Crystal; Symmetry; Theory; Result
AgMgGaF₆; P3̄1c; GW (G₀W₀@r2SCAN); "calculated least direct gap 6.62 eV; quasiparticle weight at valence top 0.82; quasiparticle weight at conduction bottom 0.88; calculated band gap with spin-orbit coupling 6.53 eV; calculated least direct gap with spin-orbit coupling 6.53 eV"
Sc₆Zn₂Al; Immm; DFT (r2SCAN); "absorption of a small sphere in water (400 to 700 nm) 23 μm²/μm³; absorption of a small sphere in water (700 to 1350 nm) 5.2 μm²/μm³"
LaScAu₂Ga₂; P3̄m1; DFT (r2SCAN); resistivity times mean free path along worst axis 24.7 ×10⁻¹⁶ Ω m²
Ra2YbSbO6; Fm-3m; DFT (r2SCAN); formation energy -2.8 eV/atom
Co(NH3)2Cl2; C2/m; r2SCAN+U+rVV10; net magnetic moment 0.0 μB/atom
SrNiGe; P2₁3; DFT (r2SCAN); "field gradient Vzz (Sr) -1.60 ×10²¹ V/m²; field gradient's asymmetry (Sr) 0.00; quadrupole coupling size (Sr) 11.8 MHz; highest NQR line (Sr) 1.97 MHz; field gradient Vzz (Ni) 0.16 ×10²¹ V/m²; field gradient's asymmetry (Ni) 0.00"
AcMn2H6; P6/mmm; DFT (r2SCAN); states at Fermi level with spin-orbit coupling 0.32 per eV per atom
Hf₂Zr₄C₃P₃; C2/c; DFT (r2SCAN); "states at Fermi level with spin-orbit coupling 0.41 per eV per atom; cohesive energy with spin-orbit coupling 6.86 eV/atom"